Within HSE06+D3, PbSnP2S6 in P21, #4 is found to have a theoretical band gap of 2.4 eV.

Within DD-r2SCANH with spin-orbit coupling, CuHgIO6 in C2/m is found to have a theoretical band gap of 2.7 eV.

Within HSE06, Ca3BN3 in P4/mmm is found to have a theoretical band gap of 1.3 eV.

Within HSE06, Tl2Pb3Cl12 in P-3, #147 is found to have a theoretical band gap of 2.9 eV.

Within HSE06, NbSe2Br2 in C2/m, #12 is found to have a theoretical band gap of 1.7 eV.

Experimentally, ZnSnO3 (R3c) has a band gap of 3.4 eV. Within r2SCAN+rVV10, LiNbO3-type zinc metastannate in R3c, #161 is found to have a theoretical band gap of 2.0 eV.

Within r2SCAN, Cu2MgTe2 in P-3m1, #164 is found to have a theoretical band gap of 0.6 eV.

BaReOsP2 in I-4m2, #119 was studied in r2SCAN, where its theoretical band gap equals 0.0 eV.

Within r2SCAN, Ca3In2O6 in C2/m, #12 is found to have a theoretical band gap of 3.2 eV.

wurtzite copper(I) hydride was studied in r2SCAN, where its theoretical band gap equals 0.7 eV.

Experimentally, SrSnO3 (Pnma) has a band gap of 4.27 eV (orthorhombic perovskite, indirect). orthorhombic perovskite strontium stannate in Pnma, #62 was studied in an optimally tuned hybrid with spin-orbit coupling, where its theoretical band gap equals 4.3 eV.

Pb2PdBr6 in P21/c, #14 was studied in HSE06, where its theoretical band gap equals 1.8 eV.

Within DD-r2SCANH with spin-orbit coupling, SnCl4 in P21/c is found to have a theoretical band gap of 4.4 eV.

TlPb2O2Br in P21/m, #11 was studied in HSE06+D3, where its theoretical band gap equals 2.2 eV.

TlSe-type InGaSe2 in I4/mcm was studied in r2SCAN+rVV10, where its theoretical band gap equals 0.0 eV.

Mg4P6N12S in I-43m, #217 was studied in r2SCAN, where its theoretical band gap equals 5.5 eV.

Fe2PdS6 in P21/c, #14 was studied in HSE06, where its theoretical band gap equals 0.0 eV.

Cd2GeI6 in R-3m, #166 was studied in optB86b-vdW, where its theoretical band gap equals 1.8 eV.

RbYSe2 in R-3m, #166 was studied in r2SCAN+rVV10, where its theoretical band gap equals 2.3 eV.

KGeSiH in P3m1, #156 was studied in HSE06, where its theoretical band gap equals 2.2 eV.

PbAc2I2 in P-3m1, #164 was studied in rev-vdW-DF2, where its theoretical band gap equals 0.3 eV.

Ni2RuZnGa2 in P-3m1 was studied in r2SCAN, where its theoretical band gap equals 0.0 eV.

Ti5N6 in C2/m, #12 was studied in r2SCAN, where its theoretical band gap equals 0.0 eV.

lead uranate in Pbcm, #57 was studied in HSE06, where its theoretical band gap equals 3.1 eV.